Ru (P63/mmc), W-N pair (W on Ru's site and interstitial N), 96-site supercell, 4.56 Å apart, sharing 1 host neighbour, N beside 6 Ru by DFT (r2SCAN) -> change in relaxation volume upon pair formation 0.0 Å³, maximum displacement d_max of the host atoms 0.14 Å, W Bader charge 0.88 e, minimum W-Ru distance 2.59 Å, displacement of W from the ideal lattice site 0.03 Å, N Bader charge -1.09 e